Simulation summary

## dysprosium lutetium sulfide (DyLuS3) [R32, No. 155]
HSE06 results
remark: 4f levels left out
computed band gap: 3.31 eV